Computed values

formula & space group & method & formation enthalpy [eV/atom] \\
\hline
CeSH & No. 194 & DFT-PBEsol & -1.51 \\